3C-SiC (F-43m), Sc on Si's site, charge -1, no free-carrier scattering; r2SCAN + T-matrix and Boltzmann transport (remark: this method missed its lab check on dopants that give free carriers; the defect's scattering is probably a little low; may not be converged in the phonon mesh); defect concentration for a 10% reduction in lattice thermal conductivity at 300 K 4.5e+18 cm^-3; defect concentration for a 50% reduction in lattice thermal conductivity at 300 K 1.1e+20 cm^-3